Computed values

At the r²SCAN level, intermetallic Pr3Sn(100) surface (Pm-3m, #221) shows a surface energy per unit area of 0.85 J/m2.
At the r2SCAN+rVV10 level, the (210) surface of InAs2Te (P4/mmm) (remark: perhaps lowered by a distortion) shows a surface energy per unit area of 0.17 J/m2.
According to r²SCAN, the (331) surface of Co7Pt (Fm-3m) has a surface energy per unit area of 2.40 J/m2.
According to r²SCAN, manganese tetraboride(101) surface (Pnnm, #58) has a surface energy per unit area of 2.06 J/m2.
According to GGA-PBEsol, the (021) surface plane of hafnium indium nitride Hf3InN (Cmcm, #63) has a surface energy per unit area of 2.07 J/m2.
At the r²SCAN level, gadolinium orthoaluminate perovskite(121) surface (Pnma, #62) shows a surface energy per unit area of 1.58 J/m2.
According to r²SCAN, the (103) surface of UMoC2 (Pnma) has a surface energy per unit area of 2.42 J/m2.
At the r²SCAN level, PbMg7Hg4Zn4S16(001) surface (I-4, #82) shows a surface energy per unit area of 0.60 J/m2.
At the r²SCAN level, the (01-12) surface plane of barium strontium niobium oxide Ba3SrNb2O9 (P-3m1, #164) shows a surface energy per unit area of 0.70 J/m2.
According to r²SCAN, dolomite-type MgSn(BO3)2(10-14) surface has a surface energy per unit area of 1.06 J/m2.
At the r2SCAN+rVV10 level, intermetallic Lu2In(10-12) surface (P63/mmc, #194) shows a surface energy per unit area of 1.39 J/m2.
According to r²SCAN, the (101) surface plane of palladium gallium arsenide Pd5GaAs (P4/mmm, #123) has a surface energy per unit area of 1.33 J/m2.